Simulation summary

formula; system; functional; final number of hafnium vacancies (V_Hf); final number of oxygen vacancies (V_O); number of displaced atoms remaining (interstitial, off-site or antisite); number of replacement atoms (excluding antisites); final displacement of the primary knock-on atom [angstrom]
hafnium oxide; struck O lattice atom, m-phase (baddeleyite, a < b < c, β = 99°), PKA coordinated by 3 Hf, 192 atoms, T = 0 K, recoil along [0.56 1 0.7] at 55° to a bonded-neighbour direction, passing 0.8 Å from the O atom 2.7 Å downrange, one trajectory, E_PKA = 35.7 eV; r2SCAN molecular dynamics; 0.00; 1; 2; 0.00; 6.7